Computed values

At the LDA level, tetragonal CHN (external pressure of 0.5 GPa) (remark: without LO-TO splitting) shows an ω_max(Γ) of 2873 cm^-1.
According to PBEsol, BaMgAl3 (I-4m2) (remark: without LO-TO splitting) has an ω_max(Γ) of 319 cm^-1.